According to a collision-limit estimate on r2SCAN-D4//PBE0-D3(BJ), the gas-phase reaction SnEtCl3 → SnEtCl2 + Cl (remark: not checked against measurements) has an upper limit of log10 k∞ (k∞ in s⁻¹) at 200 °C of -22.4, an upper limit of log10 k∞ (k∞ in s⁻¹) at 300 °C of -15.5 and an upper limit of log10 k∞ (k∞ in s⁻¹) at 400 °C of -10.7. According to ωB97M-V/C-PCM//B3LYP-D4, H₃PO₄-assisted aqueous Si–N bond hydrolysis at Si(OH)₂-NH in the cyclic silicon nitride cluster model Si(OH)₂NH(SiH₂NH) (associative pathway, 3 additional explicit waters, etchant concentration 1 mol/L) (remark: this method missed its lab check; the change with temperature is unreliable; ωB97M-V's Si-N barriers are far below those from measured etch rates) has a log10 of the per-bond transition state theory rate in s⁻¹ at 80 °C in 1 M etchant of 8.7 and a log10 of the per-bond transition state theory rate in s⁻¹ at 160 °C in 1 M etchant of 7.7. According to rev-vdW-DF2, a single Zr-for-Rh substitution in the uppermost atomic plane of Rh(111) (remark: this method missed its lab check on pure metals) has a reaction energy ΔE for host + Zr(s) → Zr-substituted host + Rh(s) of -2.56 eV and a seg. energy (ref. like site at depth 4.3 Å, negative favors this site) of -0.44 eV. At the PBE0-D3(BJ)//ωB97X-D3(BJ) level, dissociative ionization of gaseous SnHI into SnH + I⁺ + 2 e⁻ by electron impact (remark: not checked against measurements) shows a thermodynamic threshold (T = 0 K) of 13.11 eV. At the HSE06 level, tin at the selenium position (SnSe) in 2H-molybdenum diselenide (No. 194) shows an acceptor ionization energy (0/-1) of 0.62 eV, an E_CBM - E(0/-1) of 0.80 eV, an E(-1/-2) - E_VBM of 0.99 eV and an E_CBM - E(-1/-2) of 0.42 eV. At the r2SCAN level, an O atom (bonded to 3 In and 1 Zn; 3.40 Å from the defect) at an O vacancy holding two H (charge +2; as one H on metal and a hydroxyl; the missing O was bonded to 2 In and 1 Zn; nearest metals Zn at 1.9 Å, In at 2.0 Å, In at 2.3 Å, In at 3.2 Å and In at 3.4 Å) in amorphous indium-zinc oxide (1:1 In:Zn) (remark: such values missed their lab check; a learned potential made the glass) shows a ¹⁷O quadrupolar coupling constant C_Q of -1.37 MHz and a η (EFG) of 0.83. According to r2SCAN with semicore states, an O atom (bonded to 3 In and 1 Zn at 2.08 to 2.32 Å) in amorphous InGaZnO_x (In/Ga/Zn molar ratio 3/1/2) (non-defective cell, melt-quench realization 7) (remark: such values missed their lab check; a learned potential made the glass) has a ¹⁷O quadrupolar coupling constant C_Q of -3.22 MHz. According to optB88-vdW//rev-vdW-DF2, the reaction AlH(CH3)2* → AlH(CH3)* + CH3* on Al/Ni-terminated NiAl(110) precovered with 8.5 CO per nm² (lateral cell area: 0.94 nm²) (remark: the same calculation in rev-vdW-DF2 missed its lab check on clean surfaces' barriers; it binds differently on the clean surface) has a difference in gas-referenced transition-state energy between the covered and clean surfaces (covered − clean) of 0.83 eV. At the r2SCAN+rVV10 level, a substrate-free (010) film of beta-Ga₂O₃ (C2/m) made up of 10 cationic layers (indexed with a = 12.2 Å, b = 3.0 Å, c = 5.8 Å, coverage of 2 H₂O per 69 Å² on each surface) (remark: not checked against measurements) shows a percent change in the distance between cation planes 1 and 2 with respect to the bulk (counting inward from each surface and averaging the two) of 2.9 %, a percent change in the distance between cation planes 2 and 3 with respect to the bulk (counting inward from each surface and averaging the two) of -2.2 %, a percent change in the distance between cation planes 3 and 4 with respect to the bulk (counting inward from each surface and averaging the two) of 1.8 %, a percent change in the distance between cation planes 4 and 5 with respect to the bulk (counting inward from each surface and averaging the two) of -1.2 % and a percent change in the distance between cation planes 5 and 6 with respect to the bulk (counting inward from each surface and averaging the two) of 1.0 %. At the scalar-relativistic Hartree-Fock level, a pair of neutral Cs and Hf atoms in vacuum (lowest-lying state found, measured from the free-atom dissociation limit) (remark: not checked against measurements) shows an interaction energy at a separation of 0.9 Å of 491.7 eV, an interaction energy at a separation of 1 Å of 321.4 eV and an interaction energy at a separation of 1.1 Å of 215.0 eV. According to PBE0-D3(BJ)//ωB97X-D3(BJ), gaseous MnO2 (name: manganese dioxide) (remark: the doublet is spin-contaminated, so the true gap may differ much) has a ΔE_elec (doublet − quartet) of 0.77 eV. At the DD-RSH-CAM level, an interstitial tungsten atom (Wᵢ) in rhombohedral antimony(III) telluride (No. 166) (remark: this charge state isn't settled) shows a shortest W–Sb separation, defect charge +2 of 2.75 Å. According to optB88-vdW//rev-vdW-DF2, CH₂C(O)CHC(CH₂)O adsorbed on the (010) surface of NiSi with mixed Ni/Si termination (lattice parameters b < a < c) (remark: the same calculation in rev-vdW-DF2 missed its lab check) has a formation energy relative to CH₄(g), H₂O(g) and H₂(g) of 3.34 eV. According to ωB97M-V//r2SCAN+rVV10, the reaction O-H* + HfCp(NMe2)3 → O-Hf(NMe2)3* + CpH (HfCp(NMe2)3 = (cyclopentadienyl)tris(dimethylamido)hafnium) on a-HfO₂ with a surface OH coverage of 6.7 per nm² (slab cell with a surface area of 1.19 nm²) (remark: not checked against measurements; one patch of a glass that a learned potential made; other bonds change too) has an energy of the adsorbed products relative to the separated reactants of -0.84 eV, a reaction energy to the fully separated products, referenced to the separated reactants of -0.30 eV and a gaseous product desorption energy of 0.54 eV. According to r2SCAN+rVV10, the reaction GeH4(g) + H* → GeH3* + H2(g) (exchange with a surface group; the molecule's H atom bonds to the surface group's H atom, and the rest of the molecule stays on the surface) at a surface Al atom on H/AlN(0001) (0.75 ML H coverage, 1.00 nm² surface cell) has a change in activation energy on including ZPE, with the adsorbed state as the initial state of -0.05 eV, a ZPE correction to the transition state energy, referenced to the separated reactants of -0.02 eV, a zero-point correction to E_ads before reaction of 0.03 eV and a zero-point energy correction to the reaction energy from the separated reactants to the separated products of -0.09 eV. According to HSE06 on r2SCAN geometries, Ge (Fd-3m) with Pb on 1.56% of the Ge sites (6.8×10²⁰ cm⁻³) (periodic array of neutral dopants, at the undoped r2SCAN lattice, no spin-orbit coupling, conduction band edge taken at L) (remark: not checked against measurements) has an energy shift on doping of the lowest component of the split conduction band minimum of -0.065 eV, an unfolding weight of the lowest-energy CBM sublevel of 7 %, a dopant-induced shift of the second-lowest CBM sublevel of -0.001 eV, a spectral weight (split conduction band edge, 2nd-lowest level) of 74 %, a 3rd-lowest CBM sublevel shift (doped minus undoped) of 0.062 eV and a spectral weight of the third-lowest level into which the conduction band edge splits of 17 %. According to PBEsol + dilute-defect thermodynamics, the aluminum vacancy (VAl) in Pd₂Al₃ (No. 164) (crystallographic orbit of multiplicity 1, site-symmetry group -3m.) (remark: the same calculation in r2SCAN missed its lab check on diffusion in compounds) has an effective defect formation energy E_f,eff from the local Arrhenius slope of concentration at 300 °C, stoichiometric compound of 2.09 eV, an effective formation energy at 300 °C with 0.2 at.% excess Al of 2.34 eV and an effective formation energy at 300 °C with 0.2 at.% excess Pd of 1.78 eV. According to r2SCAN+rVV10, the removal of one surface atom as GeF2(g) on F-adsorbed Ge(100) (θ = 4.7 F/nm², clean starting surface: p(2×2), buckled dimers) (A = 1.28 nm² per surface cell) (remark: not checked against measurements; an upper bound) has an E_rem, lowest value among the sites found, any ligands sourced from the surface of 3.06 eV. According to PBEsol, vacancy-compensated Sr-doped Pca2₁ ZrO₂, Sr on 3.12% of cation sites and vacancies on 1.56% of O sites ((001) film with εxx = εyy = +2% in the film plane, one Zr₃₁SrO₆₃ SQS supercell, homogeneous reversal via space group Pbcm, O atoms traversing the cation planes) (remark: the same calculation in r2SCAN+rVV10 missed its lab check; real films switch at far lower fields) has a forward intrinsic coercive field (maximum-slope estimate from the switching path) of 14.4 MV/cm and an intrinsic coercive field from max. dE/dP along the path, backward switching of 14.3 MV/cm. At the ωB97M-V//PBE0-D3(BJ) level, the gas-phase reaction SnCl3 → SnCl2 + Cl shows a bond dissociation energy at 298 K (as an enthalpy) of 183.2 kJ mol⁻¹, a ΔG (298 K, 1 bar) of 147 kJ mol⁻¹, a ΔG (500 K, 1 bar) of 121 kJ mol⁻¹ and a ΔG (700 K, 1 bar) of 95 kJ mol⁻¹. According to LAK + Landauer transport, interstitial C at the asymmetric 86° grain boundary (8 -9 1 5)/(4 -3 -1 -15) in hcp Ru (site ranked 80 of 84 from the most stable by a learned potential, 0.97 solute atoms per nm²) (remark: the same calculation in r2SCAN missed its lab check on pure metals' clean boundaries) has a solute-induced increase in specific grain boundary resistance of 0.041 fΩ m², an area-specific resistance of 0.863 fΩ m², an average reflection probability R for electrons incident from the (8 9̄ 1 5) grain of 55.8 %, an average reflection probability R for electrons incident from the (4 3̄ 1̄ 1̄5) grain of 61.6 % and a Landauer conductance per unit area of 0.6797 ×10¹⁵ S/m². According to r2SCAN+rVV10, BuNH2 adsorbed on Si(100)-(2×1), with one H on each dimer atom (coverage 0.85 per nm², intact) has a total Bader charge summed over the adsorbate atoms, net of nuclear charge of 0.01 e and an adsorbate-induced shift of the vacuum level of -0.43 eV. At the r2SCAN level, the O-site N dopant in amorphous InGaZnO (In/Ga/Zn = 5/1/6) (charge +1, as N bonded to an O, with O bonded to Zn at 1.99 Å, Zn at 2.04 Å, In at 2.49 Å, and N bonded to In at 2.14 Å, In at 2.14 Å, Zn at 2.17 Å) (remark: a learned potential made the glass) shows a R_O-N of 1.513 Å, a largest harmonic vibrational wavenumber with only the defect atoms free to move of 751 1/cm, a Bader charge on that O atom of -0.87 e and a Bader charge on that N atom of -0.82 e. According to r2SCAN, antipolar orthorhombic (Pbca) Hf₀.₅Zr₀.₅O₂ doped with 6.25 cat.% Si (in-plane lattice fixed to the polar phase's (111) plane at +1% biaxial strain, most stable orientation of this phase, one Hf₁₅Zr₁₅Si₂O₆₄ special quasirandom structure) (remark: not checked against measurements) has a computed band gap (counting any defect levels) of 4.1 eV.